Simulation summary

| Crystal | Symmetry | Functional | Strongest Raman line between 1500 and 3000 cm⁻¹ [cm⁻¹] | Scattering efficiency of the strongest Raman line between 1500 and 3000 cm⁻¹ [10⁻⁹ per cm and steradian] | Scattering efficiency of all the Raman lines between 1500 and 3000 cm⁻¹, longitudinal ones aside [10⁻⁹ per cm and steradian] | Share of the strongest Raman line between 1500 and 3000 cm⁻¹ in the spectrum's area [%] |
|---|---|---|---|---|---|---|
| sodium tetrahydridogallate | No. 63 | DFT (r2SCAN) | 1909 | 433.3 | 997.4 | 35 |